Computed values

| formula | space group | system | functional | result |
|---|---|---|---|---|
| rhombohedral Mg5Zn2Se3Te4 | R3m, rhombohedral | - | PET-OMAD-S (machine-learned potential) | lowest zone-centre optic mode frequency (negative when imaginary) 17.56 cm-1 |
| monoclinic Al4NP2Sb | Pm, monoclinic | Pm order with 46% unlike pairs | HSE06 | computed VBM–CBM gap 0.00 eV |